[PBEsol] Pb2HfZrO6 (R3, #146): longitudinal wave velocity of the polycrystalline aggregate = 3.033 km s⁻¹, polycrystalline transverse sound velocity = 1.747 km s⁻¹, Debye temperature ΘD from the average sound velocity = 227.0 K
[PBEsol] TaTiW (Imma, #74): longitudinal wave velocity of the polycrystalline aggregate = 4.673 km s⁻¹, polycrystalline transverse sound velocity = 2.206 km s⁻¹, Debye temperature ΘD from the average sound velocity = 289.4 K
[PBEsol] MgHgSn2AsP3 (P1, #1): longitudinal wave velocity of the polycrystalline aggregate = 4.319 km s⁻¹, polycrystalline transverse sound velocity = 2.272 km s⁻¹, Debye temperature ΘD from the average sound velocity = 256.7 K
[PET-OMat-S (machine-learned potential)] NbRhPb (F-43m, #216): longitudinal wave velocity of the polycrystalline aggregate = 4.456 km s⁻¹, polycrystalline transverse sound velocity = 2.178 km s⁻¹, Debye temperature ΘD from the average sound velocity = 265.0 K
[GFN1-xTB (tight binding)] In3BN4 (P-43m, #215): longitudinal wave velocity of the polycrystalline aggregate = 5.195 km s⁻¹, polycrystalline transverse sound velocity = 2.646 km s⁻¹, Debye temperature ΘD from the average sound velocity = 366.1 K
[PBEsol] Ba2Cu3P (Pmm2, #25): longitudinal wave velocity of the polycrystalline aggregate = 3.819 km s⁻¹, polycrystalline transverse sound velocity = 2.058 km s⁻¹, Debye temperature ΘD from the average sound velocity = 240.8 K
[PBEsol] K3CuAg2C6 (C2/m, #12) (remark: doubtful: it relaxed to a cell whose proportions differ from the given one's by over 8%): longitudinal wave velocity of the polycrystalline aggregate = 4.444 km s⁻¹, polycrystalline transverse sound velocity = 2.430 km s⁻¹, Debye temperature ΘD from the average sound velocity = 283.9 K
[PBEsol] MgCd3Se2S2 (Cmm2, #35): longitudinal wave velocity of the polycrystalline aggregate = 4.045 km s⁻¹, polycrystalline transverse sound velocity = 1.859 km s⁻¹, Debye temperature ΘD from the average sound velocity = 211.0 K